DFT results

Calculations on rhombohedral Au₄RhBa₈ (#166) with r²SCAN yield a volume magnetization μ_0M of 0.017 T and a Fermi-level spin polarization of 19 %. With r2SCAN+U, we obtain for trigonal UMgCsBr₆ (#163) a volume magnetization μ_0M of 0.094 T.